DFT results

According to rev-vdW-DF2, monoclinic ZrBrClI2 in C2, monoclinic has a formation energy referenced to the C2/c phases of ZrBr2I2 and ZrCl2I2 of 0.892 meV per atom and an orientationally averaged effective hole mass (harmonic average) of 0.668 m_e.